First-principles data

## Ca2BiO4 (#227), point defect V_Bi^{0}, 56-atom cell
r2SCAN results
average outward movement of the atoms coordinating the defect site: 0.593 Å
max. displacement of host atoms: 0.593 Å

## Ba2SiSe5 (#8), point defect V_Se^{0} (site 3 of 4), 32-atom cell
r2SCAN results
average outward movement of the atoms coordinating the defect site: -0.670 Å
max. displacement of host atoms: 0.693 Å